First-principles data

| Compound | Space group | Theory | Density [g/cm³] | Energy above competing phases [meV/atom] | Cohesive energy [eV/atom] |
|---|---|---|---|---|---|
| MgBeF4 | P6222 | r2SCAN meta-GGA | 2.59 | 105 | 5.07 |